When trigonal W3MoS4Te4 in No. 156 (+1% (0001) biaxial strain) is calculated with rev-vdW-DF2, the strain energy E_s is 2.483 meV atom⁻¹ and the average in-plane stress (σ_xx + σ_yy)/2 (tensile > 0) is 1.952 GPa.